DFT results

With PBEsol, we obtain for Nb3Au2 (space group I4/mmm) (+2.4% biaxial strain in the (001) plane) a lowest zone-center optical phonon frequency (negative if imaginary) of 93.80 cm-1.